[HSE06] a Si dangling bond (backed by two N and one O) with added Cl near the interface of Si4O5N2 on Si(001), 1.9 Å into the amorphous Si4O5N2 from interface 1 (remark: one site in one model; the site was built around H, so may be tight; a lower structure may be missing; not checked against measurements): Eb(Cl) at constant q = 0 (vs. free Cl atom, Eb > 0 means bound) = 4.35 eV, Cl binding energy with respect to the isolated atom, Fermi energy at the valence-band edge of Si (positive if binding is favourable) = 3.22 eV, energy gained on binding a free chlorine atom when the Fermi level lies at silicon mid-gap = 3.79 eV, Eb vs. free Cl atom (EF = EC of Si, positive if bound) = 4.35 eV
[PBE0-D3(BJ)] gas-phase reaction SnH2(PMe3) → SnH2 + PMe3: reactant Sn-P distance to the leaving group = 2.616 angstrom, Wiberg-Mayer bond order to the leaving group (total) = 0.74, relaxed force constant of the bond that breaks = 91 N/m, atoms-in-molecules (AIM) charge on the leaving ligand in the reactant = 0.19 e, electronic dissociation energy to unrelaxed fragments = 145 kJ/mol
[optB88-vdW//rev-vdW-DF2] Ni₂Si (dinickel silicide) (Pnma, No. 62), (101) surface plane, outer planes as cut: Ni/Ni/Si/Ni at depths of 0.0/0.9/1.1/1.4 Å, axes: 5.0 × 3.7 × 7.0 Å (remark: not checked against measurements): surface formation energy (at mid-range chemical potentials) = 2.31 J m-2
[r2SCAN+rVV10//rev-vdW-DF2] the reaction C2H2* → CHC* + H* on Al/Ir-terminated IrAl(110) (remark: the same calculation in rev-vdW-DF2 missed its lab check): ETS − EIS, with the adsorbed reactant as initial state = 1.72 eV, transition-state energy relative to the gas-phase reactant = -1.38 eV